HSE06 run on wurtzite aluminum nitride, S_N-C_N, charge +1, spin 1/2, about Cs symmetry, nucleus: Al with 4 N at 1.88 to 1.90 Å, 4.76 Å from the atom with the most spin, mean of 2 alike (remark: the isotropic part lacks core polarization) finished: ²⁷Al isotropic hyperfine coupling constant = 3.74 MHz, axial part b of the aluminum-27 hyperfine interaction (A∥ = A_iso + 2b) = 1.02 MHz
PBEsol on HSE06 geometries run on alpha-alumina, Ca_Al, charge +2, spin 3/2, about C3 symmetry, nucleus: Al with 6 O at 1.82 to 1.99 Å, 3.25 Å from the atom with the most spin, mean of 3 alike (remark: the ground state is unsure; the isotropic part lacks core polarization) finished: ²⁷Al isotropic hyperfine coupling constant = -3.49 MHz, axial part b of the aluminum-27 hyperfine interaction (A∥ = A_iso + 2b) = 0.22 MHz